Relaxed structures from a DFT study of Mn at the Σ5 (001) twist grain boundary in fcc Ir

They can include metastable forms and reference structures, such as a clean host or a free molecule. Learned potentials proposed many of the starting structures, and made any amorphous part.

A bicrystal and its third vector (Ir139Mn, net moment 3.6 μB), relaxed in r2SCAN:
140
Lattice="6.0794 6.0794 0.0007 -6.0794 6.0794 -0.0014 -1.2179 -2.4345 27.4406" pbc="T T T"
Ir 0.001 0.001 0.863
Ir 0.001 6.08 0.859
Ir -1.228 2.446 1.17
Ir 1.233 3.634 1.172
Ir -2.442 4.849 1.171
Ir 3.637 4.848 1.171
Ir -3.632 7.31 1.168
Ir 2.447 7.309 1.17
Ir -1.227 8.525 1.17
Ir 1.234 9.713 1.171
Ir 0.607 1.812 3.002
Ir -3.036 3.039 3.036
Ir 3.043 3.039 3.037
Ir -0.603 4.269 3.001
Ir -4.265 5.476 3.002
Ir 1.815 5.473 3.002
Ir -1.809 6.686 3
Ir 4.271 6.683 3.002
Ir 0.609 7.89 3.001
Ir -0.601 10.349 3.001
Ir 0.004 0 4.943
Ir -1.203 2.434 4.938
Ir 1.206 3.644 4.938
Ir -2.432 4.876 4.937
Ir 3.648 4.873 4.938
Ir 0.003 6.08 4.938
Ir -3.642 7.285 4.938
Ir 2.439 7.283 4.938
Ir -1.2 8.514 4.937
Ir 1.209 9.724 4.939
Ir 0.625 1.821 6.864
Ir -3.036 3.039 6.861
Ir 3.043 3.039 6.861
Ir -0.623 4.26 6.861
Ir -4.254 5.458 6.863
Ir 1.822 5.454 6.862
Ir -1.816 6.704 6.86
Ir 4.262 6.699 6.864
Ir 0.629 7.898 6.862
Ir -0.618 10.337 6.862
Ir 0.004 -0.001 8.784
Ir -1.197 2.432 8.787
Ir 1.214 3.653 8.78
Ir -2.422 4.869 8.78
Ir 3.65 4.877 8.787
Ir 0.004 6.079 8.776
Ir -3.643 7.28 8.786
Ir 2.43 7.288 8.781
Ir -1.206 8.505 8.779
Ir 1.206 9.725 8.787
Ir -1.801 0.608 10.722
Ir 0.613 1.802 10.724
Ir -3.036 3.039 10.686
Ir 3.044 3.039 10.686
Ir -0.608 4.264 10.72
Ir -4.271 5.469 10.722
Ir 1.819 5.467 10.721
Ir -1.811 6.69 10.719
Ir 0.616 7.892 10.721
Ir -0.605 10.353 10.722
Ir 1.223 3.618 12.549
Ir -2.456 4.86 12.55
Ir 2.465 7.298 12.55
Ir -1.215 8.539 12.548
Ir -1.221 2.455 12.562
Ir -4.851 3.623 12.562
Ir 3.627 4.853 12.564
Ir -3.62 7.304 12.562
Mn 0.004 -0.002 12.848
Ir 0.006 6.077 12.852
Ir -3.035 3.038 14.589
Ir 3.044 3.037 14.589
Ir -0.599 1.805 14.899
Ir -5.473 4.267 14.898
Ir 0.602 4.267 14.889
Ir -1.801 5.48 14.886
Ir 4.278 5.475 14.897
Ir -4.269 6.679 14.894
Ir 1.809 6.674 14.885
Ir -0.595 7.885 14.889
Ir -2.43 1.222 16.718
Ir 1.235 2.428 16.718
Ir -1.222 3.65 16.723
Ir -3.646 4.849 16.717
Ir 2.428 4.851 16.727
Ir -2.423 7.301 16.726
Ir 1.232 8.501 16.728
Ir -1.224 9.724 16.715
Ir 0.006 -0.001 16.754
Ir 0.006 6.08 16.763
Ir -1.833 -0.606 18.658
Ir -0.601 1.832 18.658
Ir -3.037 3.037 18.654
Ir 3.043 3.037 18.655
Ir -5.472 4.241 18.658
Ir 0.612 4.244 18.656
Ir -1.83 5.468 18.656
Ir -4.239 6.68 18.664
Ir 1.837 6.686 18.665
Ir -0.606 7.909 18.658
Ir 0.005 -0.01 20.589
Ir -2.422 1.222 20.582
Ir -4.868 2.421 20.583
Ir 1.212 2.421 20.582
Ir -1.212 3.651 20.576
Ir -3.644 4.861 20.581
Ir 2.436 4.862 20.584
Ir 0.005 6.07 20.593
Ir -2.423 7.301 20.583
Ir -1.214 9.731 20.574
Ir -1.817 -0.598 22.506
Ir -0.606 1.811 22.506
Ir -3.048 3.04 22.501
Ir 3.031 3.04 22.502
Ir -5.456 4.25 22.504
Ir 0.624 4.25 22.507
Ir -1.817 5.479 22.505
Ir -4.251 6.684 22.509
Ir 1.828 6.686 22.511
Ir -0.608 7.89 22.506
Ir 0.014 -0.002 24.446
Ir -2.442 1.214 24.444
Ir -4.858 2.421 24.442
Ir 1.22 2.42 24.444
Ir -1.215 3.643 24.4
Ir -3.643 4.872 24.443
Ir 2.437 4.871 24.444
Ir 0.015 6.078 24.448
Ir -2.442 7.294 24.442
Ir -1.215 9.723 24.399
Ir -1.809 -0.626 26.273
Ir -0.616 1.836 26.275
Ir -3.02 3.05 26.276
Ir 3.06 3.049 26.276
Ir -5.488 4.241 26.273
Ir 0.594 4.241 26.275
Ir -1.809 5.455 26.272
Ir -0.616 7.917 26.273
Ir -4.253 6.685 26.574
Ir 1.826 6.685 26.576

A bicrystal and its third vector (Ir69Mn, net moment 3.7 μB), relaxed in r2SCAN:
70
Lattice="6.0794 0 0.0019 0 6.0794 -0.0007 -1.2142 -2.4361 27.4442" pbc="T T T"
Ir 0.003 0.001 0.861
Ir 2.449 1.231 1.172
Ir 4.854 2.446 1.173
Ir 1.235 3.635 1.174
Ir 3.64 4.849 1.173
Ir 4.272 0.605 3.004
Ir 0.609 1.812 3.003
Ir 3.045 3.04 3.037
Ir 5.479 4.27 3.004
Ir 1.817 5.475 3.005
Ir 0.005 0 4.941
Ir 2.44 1.205 4.941
Ir 4.88 2.435 4.941
Ir 1.209 3.645 4.94
Ir 3.65 4.876 4.94
Ir 4.265 0.624 6.866
Ir 0.631 1.821 6.866
Ir 3.045 3.04 6.863
Ir 5.46 4.259 6.866
Ir 1.826 5.456 6.866
Ir 0.005 -0.001 8.78
Ir 2.431 1.206 8.784
Ir 4.878 2.425 8.784
Ir 1.213 3.655 8.784
Ir 3.661 4.872 8.784
Ir 1.815 -0.617 10.723
Ir 4.276 0.615 10.722
Ir 0.622 1.807 10.723
Ir 3.045 3.039 10.691
Ir 5.47 4.27 10.724
Ir 2.476 1.214 12.562
Ir 4.872 2.469 12.562
Ir 1.22 3.608 12.563
Ir 3.615 4.865 12.564
Mn 0.007 -0.002 12.847
Ir 3.051 3.037 14.591
Ir 4.284 -0.607 14.9
Ir 1.817 0.598 14.897
Ir -0.594 1.804 14.901
Ir 0.613 4.266 14.901
Ir 2.434 -1.232 16.73
Ir 3.662 1.22 16.73
Ir 1.24 2.42 16.729
Ir 4.862 3.648 16.727
Ir 0.013 -0.001 16.757
Ir 4.255 -0.613 18.662
Ir 1.845 0.603 18.67
Ir -0.599 1.828 18.662
Ir 3.049 3.035 18.662
Ir 0.618 4.241 18.662
Ir 2.443 -1.22 20.589
Ir 0.012 -0.012 20.597
Ir 3.663 1.22 20.589
Ir 1.218 2.419 20.589
Ir 4.873 3.649 20.582
Ir 0.63 -1.831 22.511
Ir 4.269 -0.601 22.511
Ir 1.835 0.603 22.516
Ir -0.6 1.808 22.511
Ir 3.038 3.038 22.51
Ir 2.444 -1.21 24.449
Ir 3.644 1.212 24.45
Ir 1.228 2.418 24.449
Ir 4.871 3.641 24.406
Ir 0.021 -0.004 24.452
Ir 0.6 -1.84 26.28
Ir 4.278 -0.628 26.279
Ir -0.609 1.835 26.279
Ir 3.067 3.048 26.282
Ir 1.832 0.602 26.581
